At the PBEsol ΔSCF on r2SCAN+rVV10 geometries level, an F atom (in ClF2; bonded to Cl) of reacted ClF3 (split into ClF2 (on Hf and O) and F (on Hf)) on OH-terminated m-HfO₂(001) (7.6 bridging OH nm⁻²) (adsorbate coverage of 0.95 per nm²) (remark: its lab check passed, but had no case like this; other products may be lower; less sure, as electrons probably drifted into a level that the hole pulls down) shows an EB(F 1s) (adsorbate-free surface E_vac = 0, calibrated to one experimental line) of 691.23 eV.